Simulation summary

r2SCAN on r2SCAN+rVV10 geometries run on clean (1-102) face of Al2O3 in the alpha phase, surface O atom (bonded to 3 Al, and to Hf of the adsorbate; 0.2 Å above the adsorbate-free surface's top heavy atom; one of 2 alike) beside intact adsorbed HfCl4, surface coverage 0.82 nm⁻² finished: Q_Bader of O (ground state) = -1.54 e, O Bader charge (core-hole state, incl. hole charge) = -0.91 e, initial-state O 1s CLS range over like atoms (max − min) = 0.32 eV
r2SCAN run on monoclinic HfO2 [P21/c], Mg on Hf's site next to interstitial Cu, charge +1 finished: Bader charge of one O atom 3.0 Å from the defect center = -1.38 e, Bader charge of one O atom 3.1 Å from the defect center = -1.40 e, Bader charge of one Hf atom 3.1 Å from the defect center = 2.66 e, Bader charge of one Hf atom 3.4 Å from the defect center = 2.66 e, Bader charge of one O atom 3.7 Å from the defect center = -1.36 e, Bader charge of one Hf atom 3.9 Å from the defect center = 2.62 e
r2SCAN on r2SCAN+rVV10 geometries run on clean m-ZrO2(-111), surface O atom (bonded to H and 2 Zr; 0.1 Å above the adsorbate-free surface's top heavy atom) beside reacted CF3COOH (split into C2F3O2 (on Zr) and H (on O)), surface coverage 0.75 nm⁻² (remark: other products may be lower) finished: Q_Bader of O (ground state) = -1.30 e, O Bader charge (core-hole state, incl. hole charge) = -0.80 e
r2SCAN on r2SCAN+rVV10 geometries run on a-SiO2 functionalized with OH at 4.1 groups/nm², surface O atom (bonded to Si, and to Hf of the adsorbate; 0.7 Å below the adsorbate-free surface's top heavy atom) beside reacted Hf(OiPr)4 (split into C9H21HfO3 (on O) and C3H7O (on Si)), surface coverage 0.34 nm⁻² (remark: one small patch, and a learned potential made the glass; the surface is metastable, as it has a lower form; other products may be lower) finished: Q_Bader of O (ground state) = -1.51 e, O Bader charge (core-hole state, incl. hole charge) = -0.85 e
r2SCAN run on ordered Hf0.5Zr0.5O2 [Pc, #7], strontium–nitrogen complex (SrHf–NO), polar orthorhombic phase, Hf and Zr in alternate (001) planes, charge +1, on the O site with 2 Hf at 2.04 to 2.13 Å and 1 Zr at 2.17 Å, atom: O with 1 N at 1.46 Å, 1 Hf at 2.10 Å, 1 Zr at 2.31 Å and 1 Sr at 2.49 Å, 1.5 Å from the defect finished: QTAIM atomic charge of O in the ground state = -0.91 e, Bader charge difference Δq of O (defective minus pristine crystal) = 0.41 e